First-principles data

MACE-MPA-0 (machine-learned potential) gives ZrNbO4 (space group P-4m2, #115) a V/N of 11.3 Å3/atom. GFN1-xTB (tight binding) predicts that Si2CGe (space group P3m1) (-2.25% uniaxial strain along [0001]) has a V/N of 16.4 Å3/atom. PBEsol predicts that RuRh (space group C2, #5) (at 16 GPa) has a near-Fermi-level density of states (DOS, window half-width ≈ 0.2 eV) of 0.876 states/eV per atom. HSE06@PBE gives W2MoO9 (space group Cmmm) (-4.5% biaxial strain in the (001) plane) a computed minimum direct band gap of 2.806 eV.